DFT results

We ran DFT-r2SCAN on rhombohedral InGa2B2Sb5 (space group R3m) (remark: without LO-TO splitting) and found that its top zone-centre optical mode is 551 1/cm. We ran DFT-HSE06 on cubic Rb4ClBr3 (space group Pm-3m) and found that its CBM effective mass is 0.39 m_e. We ran rVV10 on monoclinic HfZrSnS6 (space group Cm) and found that its CBM effective mass is 0.59 m_e. When cubic Ca2Sn (under uniaxial strain of -2% in the [001] direction) is calculated with DD-RSH-CAM, the theoretical lowest direct band-gap energy E_dir is 1.065 eV. In experiments on unstrained Ca2Sn (Pnma), the band gap is 0.9 eV (298 K, from conductivity slope or optical absorption edge, not stated which).